Compound & Space group & System & Functional & Ionization energy [eV] \\
\hline
In$_{2}$AlAsSb$_{2}$ & Imm2 & (010)-oriented surface, d$_{slab}$ = 13.2 Å & LDA & 4.8 \\